{"compound": "zabuyelite (lithium carbonate)", "space_group": "C2/c", "system": "-1.5% biaxial strain in the (100) plane", "method": "PBE+D4", "elastic strain energy [meV/atom]": 1.438, "average in-plane normal stress (+ tensile, − compressive) [GPa]": -1.548}
{"compound": "CuAg3I4", "space_group": "P-43m", "system": "+2.4% biaxial strain in the (110) plane, other dimensions held", "method": "HSE03", "theoretical band-gap energy [eV]": 2.17}
{"compound": "AlZrHf2", "space_group": "Pmm2", "system": "-0.8% biaxial strain in the (010) plane", "method": "PBE", "volume per atom [Å³ per atom]": 21.0}
{"compound": "NiAs-type MnSe", "space_group": "P63/mmc", "system": "+1% uniaxial strain along [1-100]", "method": "B3LYP", "total magnetic moment per atom [Bohr magnetons per atom]": 0.00}
{"compound": "Sn2SSe", "space_group": "Pmm2", "system": "+1% biaxial strain in the (001) plane", "method": "PBE+rVV10L", "elastic strain energy [meV/atom]": 1.546, "average in-plane normal stress (+ tensile, − compressive) [GPa]": 0.962}
{"compound": "Re2Se3S", "system": "freestanding sheet, +1.5% biaxial strain in its plane", "method": "PBEsol", "remark": "doubtful", "VBM depth below vacuum [eV]": 5.42}
{"compound": "ZrTiSrBaO6", "space_group": "F-43m", "method": "PBEsol", "remark": "doubtful", "directionally averaged hole effective mass (harmonic mean) [m_0]": 1.168}
{"compound": "WMoSe4", "space_group": "P-6m2", "method": "PBE+D3(BJ)", "lattice constant a [Å]": 3.277, "unit-cell parameter c [Å]": 12.75, "density ρ [g/cm³]": 8.342, "average nearest-neighbor distance [Å]": 2.530}
{"compound": "calcium iron hydride", "space_group": "Fm-3m", "system": "on the lattice of Ca2OsH6", "method": "MACE-MPA-0 (machine-learned potential)", "longitudinal acoustic velocity (polycrystalline average) [km/s]": 5.581, "transverse wave speed c_T in a polycrystalline solid [km/s]": 3.546, "θ_D^el [K]": 527.8}
{"compound": "Al2B2N3As", "space_group": "Pmm2", "system": "at 4 GPa", "method": "rVV10", "lattice constant a [Å]": 3.020, "unit-cell edge length b [Å]": 6.415, "unit-cell parameter c [Å]": 5.306, "density ρ [g/cm³]": 3.110, "average nearest-neighbor distance [Å]": 1.689, "d_min(As–first shell) [Å]": 1.915}
{"compound": "Li3Hg2SbO6", "space_group": "C2/m", "method": "AM05", "directionally averaged hole effective mass (harmonic mean) [m_0]": 1.259}
{"compound": "Cu2AgCo2", "space_group": "R-3m", "system": "+2.4% biaxial strain in the (0001) plane", "method": "PBE", "lattice strain Δd/d_0 of the (0001) planes [%]": -1.638}
{"compound": "NiPd", "space_group": "P-6m2", "system": "+2.25% biaxial strain in the (10-10) plane", "method": "PBEsol", "theoretical band-gap energy [eV]": 0.00}
{"compound": "Li3Ge", "space_group": "Fm-3m", "system": "on the lattice of Li3Pb", "method": "PBE", "bulk modulus [GPa]": 12}
{"compound": "IrTiO4", "space_group": "Cmmm", "method": "PW91", "frequency of the lowest Γ-point optical mode (negative values denote imaginary frequencies) [1/cm]": -89.32}
{"compound": "Cu3Se2", "space_group": "P-421m", "system": "+1.5% biaxial strain in the (001) plane", "method": "PBE", "density of electronic states g(E) within roughly 0.2 eV on either side of the Fermi level [states/eV per atom]": 0.839}